DFT results

r2SCAN predicts that an added nitrogen atom in amorphous TaN (in one cell, at the highest saddle of the easiest endless path, with nearby atoms Ta 1.93, Ta 1.97, Ta 1.98 Å away) (remark: a learned potential made the glass) has an imaginary vibrational frequency of N in the fixed host (lowest of three modes) of 288 cm⁻¹, a partial-Hessian vibrational frequency (only the N atom displaced, middle of three modes) of 740 1/cm and an ω_max of the three N vibrational modes in the frozen-host approximation of 844 1/cm.